Task: estimate the transition-state theory on r2SCAN+rVV10 result for the reaction Ru(tmm)(CO)3 → Ru(tmm)(CO)2* + CO (Ru(tmm)(CO)3 = tricarbonyl(trimethylenemethane)ruthenium) at a full inhibitor layer of HCOOH (bound by HCOOH + OH* → CHO2* + H2O; 1.4 per nm²), less one molecule per cell, on methylated amorphous SiO2 (a model of SiOCH), with 2.8 Si-CH3 and 1.4 OH per nm² (1.45 nm² cell, gas at 10 Pa) (remark: not checked against measurements; an unconfirmed saddle; one patch of a glass that a learned potential made; the slab may have a lower form; with estimated vibrations).
Answer: log10 of the net rate per site in s⁻¹, ignoring competing reactions (150 °C) -16.4, log10 of the net rate per site in s⁻¹, ignoring competing reactions (250 °C) -13.4 and log10 of the net rate per site in s⁻¹, ignoring competing reactions (350 °C) -11.3